First-principles data

* PtNiSi2 (space group No. 31): LDA formation energy -0.7 eV per atom
* In2AlGaAs2Bi2 (space group Pmm2), 2 + 2 superlattice: PET-MAD-S 1.6 (machine-learned potential) formation energy -0.2 eV per atom
* LuScPBi (space group No. 10), 1 + 1 superlattice: PET-OMat-S (machine-learned potential) formation energy -1.1 eV per atom
* FeCoNi (space group No. 107): MACE-MPA-0 (machine-learned potential) formation energy 0.0 eV per atom
* TiMoSiGe (space group No. 156), 1 + 1 superlattice: PET-OMAD-S (machine-learned potential) formation energy -0.4 eV per atom
* LiTaO3 (space group No. 167): PBE (remark: doubtful: it includes the strain energy of another functional's geometry) formation energy -2.7 eV per atom; vs measured: LiTaO3 (hexagonal, R3c): formation enthalpy = -1419.2 kJ/mol (298 K)
* InTe, free-standing 2D crystal: r²SCAN (remark: doubtful: it includes the strain energy of another functional's geometry) formation energy -0.5 eV per atom
* CdZnO2 (space group No. 26): SevenNet-l3i5 (machine-learned potential) formation energy -1.2 eV per atom
* TiWCo4Al2 (space group No. 123), 2 + 2 superlattice: PET-OMat-S (machine-learned potential) formation energy -0.3 eV per atom
* Ti2TaAlC2 (space group P63/mmc): PBEsol formation energy -0.8 eV per atom
* HfTiH4 (space group P4/nmm), 2 + 2 superlattice: PBEsol formation energy -0.6 eV per atom
* In4AlGaAs4Sb2 (space group No. 156), 1 + 1 superlattice: PET-MAD-S 1.6 (machine-learned potential) formation energy -0.3 eV per atom
* AlInMnNi (space group No. 99), 1 + 1 superlattice: PBE+D2 (remark: doubtful: it includes the strain energy of another functional's geometry) formation energy -0.1 eV per atom
* SnGeTeSe (space group No. 8), 2 + 2 superlattice: TPSS (remark: doubtful: it includes the strain energy of another functional's geometry) formation energy -0.3 eV per atom
* Ag2AlGaTe4 (space group No. 156), 2 + 2 superlattice: PBEsol formation energy -0.2 eV per atom
* Au2Bi2PNCl2 (space group No. 160), 1 + 1 superlattice: LDA (remark: doubtful: it includes the strain energy of another functional's geometry) formation energy 0.2 eV per atom